CrTiCN (R3m), pressure: 7.5 GPa by optB88-vdW → calculated bandgap energy 0.0 eV